r2SCAN+SOC run on lithium gold titanium telluride LiAu3TiTe4 (P-43m) finished: SOC-induced split-off energy of the valence band = 0.21 eV, spin-orbit-induced spin splitting in the valence band = 2 meV, conduction-electron spin splitting = 1 meV, spin-splitting parameter α of the conduction band = 0.08 eV Å
r2SCAN+SOC run on Sr8P5Br (I-4) finished: SOC-induced split-off energy of the valence band = 0.064 eV, spin-orbit-induced spin splitting in the valence band = 0.00 meV, conduction-electron spin splitting = 0.00 meV
r2SCAN+SOC run on CaY2Te4 (P2/m) finished: SOC-induced split-off energy of the valence band = 0.88 eV, spin-orbit-induced spin splitting in the valence band = 0.00 meV, valence-band spin-splitting coefficient α = 0.00 eV Å, conduction-electron spin splitting = 0.00 meV, spin-splitting parameter α of the conduction band = 0.00 eV Å
r2SCAN+SOC run on MgZnSeS (P3m1) finished: SOC-induced split-off energy of the valence band = 0.27 eV, spin-orbit-induced spin splitting in the valence band = 0.00 meV, conduction-electron spin splitting = 0.00 meV
r2SCAN+SOC run on rock-salt CaSe (Fm-3m) finished: SOC-induced split-off energy of the valence band = 0.40 eV, spin-orbit-induced spin splitting in the valence band = 0.00 meV, valence-band spin-splitting coefficient α = 0.00 eV Å, conduction-electron spin splitting = 0.00 meV, spin-splitting parameter α of the conduction band = 0.00 eV Å
r2SCAN+SOC run on Cd2TeSe (P-4m2) finished: SOC-induced split-off energy of the valence band = 0.62 eV, spin-orbit-induced spin splitting in the valence band = 0.00 meV, conduction-electron spin splitting = 0.00 meV
r2SCAN+SOC run on Zn2Si2AsP3 (C2) finished: SOC-induced split-off energy of the valence band = 0.12 eV, spin-orbit-induced spin splitting in the valence band = 2 meV, valence-band spin-splitting coefficient α = 0.18 eV Å, conduction-electron spin splitting = 0.00 meV
r2SCAN+SOC run on potassium strontium iridium hydride KSrIrH6 (F-43m) finished: SOC-induced split-off energy of the valence band = 0.59 eV, spin-orbit-induced spin splitting in the valence band = 0.00 meV, conduction-electron spin splitting = 0.00 meV, spin-splitting parameter α of the conduction band = 0.10 eV Å
r2SCAN+SOC run on half-Heusler TaRhSn finished: SOC-induced split-off energy of the valence band = 0.078 eV, spin-orbit-induced spin splitting in the valence band = 0.00 meV, conduction-electron spin splitting = 0.00 meV
r2SCAN+SOC run on Na6BrCl5 (C2/m) finished: SOC-induced split-off energy of the valence band = 0.29 eV, spin-orbit-induced spin splitting in the valence band = 0.00 meV, valence-band spin-splitting coefficient α = 0.00 eV Å, conduction-electron spin splitting = 0.00 meV, spin-splitting parameter α of the conduction band = 0.00 eV Å
r2SCAN+SOC run on radium rhodium fluoride RaRhF5 (Immm) finished: SOC-induced split-off energy of the valence band = 0.18 eV, spin-orbit-induced spin splitting in the valence band = 0.00 meV, valence-band spin-splitting coefficient α = 0.00 eV Å, conduction-electron spin splitting = 0.00 meV, spin-splitting parameter α of the conduction band = 0.00 eV Å
r2SCAN+SOC run on scandium palladium bismuth antimonide Sc2Pd2BiSb (Pm) finished: SOC-induced split-off energy of the valence band = 0.34 eV, spin-orbit-induced spin splitting in the valence band = 0.00 meV, conduction-electron spin splitting = 19 meV, spin-splitting parameter α of the conduction band = 0.21 eV Å
r2SCAN+SOC run on wurtzite GaAs (P63mc) finished: SOC-induced split-off energy of the valence band = 0.33 eV, spin-orbit-induced spin splitting in the valence band = 0.00 meV, conduction-electron spin splitting = 0.00 meV, spin-splitting parameter α of the conduction band = 0.11 eV Å
r2SCAN+SOC run on cadmium zinc selenide CdZnSe2 (Pmn2_1) finished: SOC-induced split-off energy of the valence band = 0.36 eV, spin-orbit-induced spin splitting in the valence band = 0.00 meV, valence-band spin-splitting coefficient α = 0.11 eV Å, conduction-electron spin splitting = 0.00 meV
r2SCAN+SOC run on cesium magnesium zinc arsenide CsMg3ZnAs3 (Pmm2) finished: SOC-induced split-off energy of the valence band = 0.28 eV, spin-orbit-induced spin splitting in the valence band = 17 meV, valence-band spin-splitting coefficient α = 0.56 eV Å, conduction-electron spin splitting = 0.00 meV
r2SCAN+SOC run on Ag3PSe4 (P-43n) finished: SOC-induced split-off energy of the valence band = 0.15 eV, spin-orbit-induced spin splitting in the valence band = 0.00 meV, conduction-electron spin splitting = 0.00 meV